vdW-DF2 gives PbSnTe2 in Amm2 a calculated band gap of 0.28 eV.